Simulation summary

r²SCAN+rVV10 predicts that BL CdI2 (SG #166) (remark: this method failed a lab check: normal stiffness) has an interlayer normal stiffness of 32.9 GPa/nm.
r²SCAN+rVV10 predicts that bilayer AgIO3 (remark: this method failed a lab check: normal stiffness) has an interlayer normal stiffness of 133.5 GPa/nm.
r²SCAN+rVV10 predicts that bilayer SbAsO3 (remark: this method failed a lab check: normal stiffness) has an interlayer normal stiffness of 73.6 GPa/nm.
r²SCAN+rVV10 predicts that bilayer CrCl3 (remark: this method failed a lab check: normal stiffness) has an interlayer normal stiffness of 48.0 GPa/nm.